DFT results

FeAuSb4 [P21/c, monoclinic] | DFT (PBEsol) | Debye temperature derived from elastic moduli: 236.4 K
LaCoBN(100) surface [P4/nmm, tetragonal], 12.9 Å thick | TASK | D(E) averaged from about 0.2 eV below to about 0.2 eV above EF: 0.223 states/eV per atom
V4W3Mn(110) surface [P4/mmm, tetragonal], 6.4 Å thick | hybrid DFT (HSE06) | calculated band-gap energy: 0.00 eV
InGaPSb [Pmm2], neutral In-on-Sb antisite (next to 4 In), 32-atom cell, from the pure elements | hybrid DFT (HSE06) (remark: doubtful: it includes the strain energy of another functional's geometry) | formation energy: 1.29 eV
Cu2HfP2(10-11) surface [P-3m1, trigonal], 8.6 Å thick | r2SCAN+SOC (remark: doubtful: it includes the strain energy of another functional's geometry) | specific surface energy: 1.77 J m⁻²
TiVC(100) surface [I-4m2, tetragonal], 4.1 Å thick | DFT (PBEsol) | electron affinity (EA): 3.75 eV
Mn4Rh8AlSi3 [Pm-3m, cubic] | SevenNet-0 (machine-learned potential) | compression modulus: 220 GPa
TiNbMo6 [Amm2, orthorhombic], neutral H at an interstitial site, 32-atom cell, μi = μi(pure element) | optB88-vdW (remark: doubtful: it includes the strain energy of another functional's geometry) | formation energy: 0.17 eV